Task: estimate the r²SCAN with HSE06 band edges result for the Al(B) defect in c-BAs.
Answer: only stable charge 0.00 e

Task: estimate the HSE result for the Er(Ga) defect in rhombohedral GaInZnO₄ in #160 (remark: a further charge may be stable).
Answer: only stable charge 0.00 e

Q: What does DD-RSH-CAM give for In on Ga's site in wurtzite GaN in P63mc?
A: The only stable charge is 0.00 e.

Q: What does DD-RSH-CAM give for the Ga(In) defect in cubic AlIn₃As₄ in #215 (alloy with ordered site occupancies)?
A: The only stable charge is 0.00 e.

Q: What does HSE give for the Liᵢ defect in orthorhombic Si₂ON₂ in #36 (remark: a lower state may be missing; the carriers may be the host's own; a further charge may be stable; this method missed its lab check)?
A: The only stable charge is 1 e.

Task: estimate the r²SCAN with HSE06 band edges result for the Ge(Ti) defect in tetragonal perovskite TiPbO₃ (remark: a further charge may be stable).
Answer: only stable charge 0.00 e

Task: estimate the r²SCAN+rVV10 with HSE06 band edges result for the B(Al) defect in cubic AlSb in #216.
Answer: only stable charge 0.00 e

Task: estimate the DD-RSH-CAM result for Ru on Si's site in GeSi3 in P-4m2 (an ordered alloy, on the 1c site with 4 Si neighbours at a mean 2.36 Å) (remark: a further charge may be stable; this method missed its lab check).
Answer: only stable charge 0.00 e

Task: estimate the DD-RSH-CAM result for interstitial Ar in diamond cubic Si in Fd-3m (remark: a lower state may be missing; this method missed its lab check).
Answer: only stable charge 0.00 e